{"formula": "Cu", "sg": "Fm-3m", "xc": "MACE-MPA-0 (machine-learned potential)", "bulk modulus B [GPa]": 131, "measured": "bulk modulus = 140 GPa (293 K, soft)"}
{"formula": "TaBiSr2O6", "sg": "Pmm2, no. 25", "xc": "r2SCAN+rVV10", "average volume per atom [Å³/atom]": 16.5}
{"formula": "PtK2H4", "sg": "I4/mmm, no. 139", "case": "-2.4% uniaxial strain along [100], other dimensions held", "xc": "GGA-PBEsol", "ε(0)": 5.8}
{"formula": "Mn3NiCu2Al6", "sg": "P2/m", "xc": "GGA-PBE", "shortest bond length from Cu to its first coordination sphere [angstrom]": 2.583, "maximum first-shell Cu–neighbour separation r_max [angstrom]": 2.821}
{"formula": "K2SbNbO6", "sg": "P4/mmm, no. 123", "case": "-1.6% biaxial strain in the (001) plane", "xc": "GGA-PBEsol", "theoretical lowest direct band-gap energy E_dir [eV]": 1.620}
{"formula": "GeSi3O8", "sg": "Immm, no. 71", "case": "at 2 GPa", "xc": "rigid-ion Morse (force field)", "average volume per atom [Å³/atom]": 8.6}
{"formula": "NiPdGe2", "sg": "Pmn2_1, no. 31", "case": "+4.5% uniaxial strain along [001]", "xc": "GGA-PBEsol", "density of states within about 0.2 eV of the Fermi energy [states/eV per atom]": 0.310, "E_strain [meV/atom]": 9.004, "tension-positive uniaxial stress [GPa]": 4.608}
{"formula": "Pb2Cd3SiCl18", "case": "2D sheet, on the lattice of Zn3Pb2SiCl18", "xc": "HSE06@PBE", "theoretical lowest direct band-gap energy E_dir [eV]": 2.753}